DFT results

Formula; System; Method; Remark; Result
amorphous InGaZnO4 with an amorphous SiO2 overlayer (model #2); "N on O's site with added H (charge +5; spin moment 1 μB; 0.9 Å into the amorphous InGaZnO4 from the interface; nearest its centre are Zn at 1.9 Å, O at 2.2 Å and Ga at 2.4 Å) in a stack"; PBEsol on HSE06 geometries; "atoms' shifts narrowly missed their lab check; one small model of the interface; includes a wider rearrangement of the stack; an unsure alignment; atoms move off their sites"; "defect-induced initial-state ΔEB(Zn 2p) for one atom at a distance of 5.0 Å from the defect center 0.57 eV; defect-induced initial-state ΔEB(O 1s) for one atom at a distance of 5.0 Å from the defect center 0.82 eV; defect-induced initial-state ΔEB(O 1s) for one atom at a distance of 5.1 Å from the defect center 1.06 eV; defect-induced initial-state ΔEB(Ga 2p) for one atom at a distance of 5.2 Å from the defect center 0.90 eV; defect-induced initial-state ΔEB(O 1s) for one atom at a distance of 5.4 Å from the defect center 0.33 eV"
a-HfO2/a-InGaZn4O7 stack; "O vacancy (charge +2; 2.7 Å into the amorphous InGaZn4O7 from the interface; nearest its centre are Zn at 2.0 Å, Zn at 2.1 Å and O at 2.4 Å) in a stack"; PBEsol on HSE06 geometries; "atoms' shifts narrowly missed their lab check; one small model of the interface; includes a wider rearrangement of the stack"; "defect-induced initial-state ΔEB(Zn 2p) for one atom at a distance of 2.7 Å from the defect center 0.58 eV; defect-induced initial-state ΔEB(Ga 2p) for one atom at a distance of 2.8 Å from the defect center 0.28 eV; defect-induced chemical shift of the oxygen 1s binding energy (initial state, one atom, lower-valued of 2 environments at 2.9 Å from the defect centre) 0.19 eV; initial-state O 1s core-level shift (CLS) in binding energy due to the defect for a single atom at 2.9 Å from its centre (higher in value of 2 inequivalent sites there) 0.64 eV; defect-induced initial-state ΔEB(O 1s) for one atom at a distance of 3.0 Å from the defect center -0.30 eV; defect-induced initial-state ΔEB(Zn 2p) for one atom at a distance of 3.1 Å from the defect center 0.32 eV"